Simulation summary

Formula & Symmetry & Case & Theory & Remark & Result \\
\hline
Ca-La-Pd compound Ca3LaPd4 & P4/mmm, #123 & (104) surface & BEEF-vdW, on RPBE's structures & - & adsorption energy ΔE_H calculated with the BEEF-vdW functional -0.32 eV \\
molybdenum nickel boride Mo3NiB3 & Cmcm, #63 & (130) surface & BEEF-vdW, on RPBE's structures & - & adsorption energy ΔE_H calculated with the BEEF-vdW functional -0.85 eV; BEEF-vdW adsorption energy of CO -1.97 eV; hydrogen adsorption energy minus CO adsorption energy calculated with the BEEF-vdW functional 1.12 eV \\
Fe-Co-Al compound Fe4CoAl2 & R-3m, #166 & (11-20) surface & BEEF-vdW, on RPBE's structures & - & adsorption energy ΔE_H calculated with the BEEF-vdW functional -0.53 eV; adsorption energy ΔE_N calculated with the BEEF-vdW functional -0.64 eV; hydrogen adsorption energy minus nitrogen adsorption energy with the BEEF-vdW functional 0.11 eV \\
Ni-Ir compound Ni2Ir & Cmcm, #63 & (131) surface & BEEF-vdW, on RPBE's structures & - & adsorption energy ΔE_H calculated with the BEEF-vdW functional -0.42 eV; BEEF-vdW adsorption energy of CO -2.05 eV; hydrogen adsorption energy minus CO adsorption energy calculated with the BEEF-vdW functional 1.63 eV \\
vanadium aluminum boride VAlB & Cmcm, #63 & (010) surface & BEEF-vdW, on RPBE's structures & - & adsorption energy ΔE_H calculated with the BEEF-vdW functional -0.41 eV; BEEF-vdW adsorption energy of OH -1.49 eV; hydrogen adsorption energy minus OH adsorption energy calculated with the BEEF-vdW functional 1.08 eV \\
Cu-Sn compound Cu19Sn16 & P1, #1 & (01-1) surface & BEEF-vdW, on RPBE's structures & - & adsorption energy ΔE_H calculated with the BEEF-vdW functional 0.07 eV \\
skutterudite BaPt4Ge12(310) & - & - & BEEF-vdW, on RPBE's structures & - & adsorption energy ΔE_H calculated with the BEEF-vdW functional -0.12 eV; BEEF-vdW adsorption energy of CO -1.00 eV; hydrogen adsorption energy minus CO adsorption energy calculated with the BEEF-vdW functional 0.87 eV \\
zirconium sulfide Zr5S2 & C2/c, #15 & (510) surface & BEEF-vdW, on RPBE's structures & - & adsorption energy ΔE_H calculated with the BEEF-vdW functional -1.10 eV \\
Pd-Cu-Al compound Pd3CuAl & Cmcm, #63 & (010) surface & BEEF-vdW, on RPBE's structures & - & adsorption energy ΔE_H calculated with the BEEF-vdW functional -0.03 eV; adsorption energy ΔE_S calculated with the BEEF-vdW functional -1.54 eV; hydrogen adsorption energy minus sulfur adsorption energy with the BEEF-vdW functional 1.51 eV \\
Mg-Pd-Cu compound Mg2Pd5Cu & Pbam, #55 & (201) surface, slab: large & BEEF-vdW, on RPBE's structures & - & adsorption energy ΔE_H calculated with the BEEF-vdW functional -0.35 eV; adsorption energy ΔE_S calculated with the BEEF-vdW functional -1.311 eV; hydrogen adsorption energy minus sulfur adsorption energy with the BEEF-vdW functional 0.96 eV \\
Ba3BiO & Pm-3m & (110) surface & BEEF-vdW, on RPBE's structures & - & adsorption energy ΔE_H calculated with the BEEF-vdW functional -0.88 eV \\
chromium aluminum carbide Cr5Al2C3 & R-3m, #166 & (01-12) surface & BEEF-vdW, on RPBE's structures & - & adsorption energy ΔE_H calculated with the BEEF-vdW functional -0.38 eV \\
tantalum gallium carbide Ta4GaC3 & P6_3/mmc, #194 & (10-10) surface & BEEF-vdW, on RPBE's structures & - & adsorption energy ΔE_H calculated with the BEEF-vdW functional -0.12 eV \\
copper zinc zirconium telluride CuZnZrTe3 & C2/m, #12 & (20-1) surface & BEEF-vdW, on RPBE's structures & relaxed again to a c axis 11% longer than its try's & adsorption energy ΔE_H calculated with the BEEF-vdW functional 0.21 eV \\
hafnium tantalum nitride HfTaN2 & Pbcm, #57 & (010) surface & BEEF-vdW, on RPBE's structures & - & adsorption energy ΔE_H calculated with the BEEF-vdW functional -0.77 eV \\
Zr5Si2Bi2 & Cmce & (100) surface & BEEF-vdW, on RPBE's structures & - & adsorption energy ΔE_H calculated with the BEEF-vdW functional -0.58 eV \\